{"formula": "intermetallic Pd2Au", "sg": "Cmcm, orthorhombic", "case": "(001) face, 9.9 Å thick film", "xc": "DFT (PBEsol)", "work function [eV]": 5.37}
{"formula": "Bi2TaNbSe8 (bismuth tantalum niobium selenide)", "case": "freestanding sheet", "xc": "DFT (LDA)", "work function [eV]": 5.73}
{"formula": "intermetallic Ni3Sn4", "sg": "C2/m, monoclinic", "case": "(110) face, 11.4 Å thick film", "xc": "DFT (LDA)", "work function [eV]": 4.67}
{"formula": "aluminium", "case": "film with its surfaces parallel to the (111) planes, with a thickness of about 12 Å", "xc": "DFT (LDA)", "work function [eV]": 4.24}
{"formula": "C3Si", "sg": "R3m, rhombohedral", "case": "(11-20) face, 8.5 Å thick film", "xc": "DFT (PBE)", "work function [eV]": 4.92}
{"formula": "HfNi2Si2 (hafnium nickel silicide)", "sg": "I4/mmm, tetragonal", "case": "(100) face, 7.4 Å thick film", "xc": "DFT (PBEsol)", "work function [eV]": 4.75}
{"formula": "Co3Ge2", "sg": "P-6m2", "case": "(11-20) surface, 7.8 Å film", "xc": "r²SCAN+rVV10", "remark": "doubtful", "work function [eV]": 4.86}
{"formula": "rutile ruthenium oxide", "case": "(100) face, 6.7 Å thick film", "xc": "DFT (PBEsol)", "work function [eV]": 5.66, "observed": "RuO2 (P42/mnm): work function = 4.95 eV (uniformly oxidised above 600 C)"}